First-principles data

| Compound | Space group | Functional | Result |
|---|---|---|---|
| Ca3NiZn2 | Pnma | r2SCAN | plasma frequency 2.81 eV; √⟨v_F²⟩ 3.35 ×10⁵ m/s; ρλ 22.9 ×10⁻¹⁶ Ω m²; min. plasma freq. 2.25 eV; ωp,max 3.63 eV; ρλ product along the best axis 15.5 ×10⁻¹⁶ Ω m² |
| Mg2Pd3Si2 | R3m | r2SCAN | orbital-resolved DOS at EF for Pd 4d (eV⁻¹ per Pd atom) 0.29; orbital-resolved DOS at EF for Si 3p (eV⁻¹ per Si atom) 0.63 |
| Ac5Mo2O12 | C2/m | r2SCAN+U | enthalpy of formation -3.23 eV per atom |
| cubic perovskite BaRuO3 | - | r2SCAN | reflectivity (450 nm) 26 %; reflectivity (550 nm) 14 %; reflectivity (633 nm) 9 %; reflectivity (650 nm) 8 % |
| Mn3Pd6Zn | P-1 | r2SCAN | enthalpy of formation -0.49 eV per atom |
| InGaSn6 | P4/mmm | r2SCAN | ρλ along the worst axis 8.58 ×10⁻¹⁶ Ω m² |
| Ca3Cu3(AsO4)4 | C2 | r2SCAN | magnetic moment 0.04 μB per atom |
| CsRbSiTeSeS | C2/m | r2SCAN+rVV10 | average Bader volume per Cs atom 40.2 Å³; average Bader volume per Rb atom 30.1 Å³; average Bader volume per Si atom 9.7 Å³; average Bader volume per Te atom 54.1 Å³; average Bader volume per Se atom 45.0 Å³; average Bader volume per S atom 35.6 Å³ |
| BaSrMgSbAs | Cmc21 | r2SCAN+rVV10 | unsigned quadrupole coupling constant (QCC) of As 63.0 MHz; highest nuclear quadrupole resonance frequency of arsenic 33.1 MHz |
| MgFeVMo3O14 | P21 | r2SCAN+U | mean atomic volume 14.7 Å^3/atom |
| Pd2CuAl | P4/mmm | r2SCAN | reflectivity (450 nm) 57 %; reflectivity (550 nm) 61 %; reflectivity (633 nm) 63 %; reflectivity (650 nm) 63 % |
| Sn2P | Cmcm | r2SCAN | volume-normalized absorption cross section of a small nanosphere in water (400–700 nm) 7.7 μm²/μm³; volume-normalized absorption cross section of a small nanosphere in water (700–1350 nm) 2.3 μm²/μm³ |
| CaCuTeO5 | C2/c | r2SCAN | energy separation to the next valence band of the same spin 0.00 eV |
| Ni2CuGa | P4/mmm | r2SCAN | imaginary part of the interband dielectric function at 0.5 eV 55; imaginary part of the interband dielectric function at 0.75 eV 90; imaginary part of the interband dielectric function at 1 eV 55; imaginary part of the interband dielectric function at 1.25 eV 38; imaginary part of the interband dielectric function at 1.5 eV 27; imaginary part of the interband dielectric function at 2 eV 17 |
| LaAgO2 | R-3m | r2SCAN shifted to the HSE06 gap | refractive index at 589 nm (E ⊥ c) 2.18; RI at 589 nm (along c) 2.08 |
| La4SnPSe2 | P2/m | r2SCAN+rVV10 | reflectivity (450 nm) 32 %; reflectivity (550 nm) 29 %; reflectivity (633 nm) 29 %; reflectivity (650 nm) 30 % |